When an intermediate on the gas-phase potential energy surface for In(CH3)3 + Si2Cl6 → In(SiCl3)(CH3)2 + SiCl3CH3 (singlet, whose only reacting bonds are the old Si-Si and the new Si-C) is calculated with ωB97X-D3(BJ), the entropy at 298 K and 1 bar relative to the separated reactants is -191.5 J/(mol K), the In-Cl distance (additional bond between the two reactants) is 2.57 Å, the In-Cl Mayer bond order (additional bond between the two reactants) is 0.47 and the total Hirshfeld charge on the first reactant's atoms is 0.37 e. We ran r2SCAN on a Ga atom (bonded to 4 O at 1.80 to 1.88 Å) in amorphous InGaZnO4 (cooled at 3 K/ps) (defect-free, quenched sample 6) (remark: such values missed their lab check; a learned potential made the glass) and found that its quadrupole coupling C_Q of ⁷¹Ga is 18.2 MHz and its field-gradient asymmetry η is 0.18.